Q: What does DFT-LDA give for ZrSn3S6Se2 [R-3m, #166] (remark: doubtful: it includes the strain energy of another functional's geometry)?
A: The formation energy is -0.68 eV atom⁻¹.

Q: What does GGA-PBEsol give for Al5P2As3 [I-4m2, #119]?
A: The formation energy is -0.49 eV atom⁻¹.

Task: estimate the r2SCAN+SOC result for W3NbSi8 [P4/mmm, #123].
Answer: formation energy -0.32 eV atom⁻¹

Task: estimate the GGA-PBEsol result for TaNi2 [Immm, #71].
Answer: formation energy -0.35 eV atom⁻¹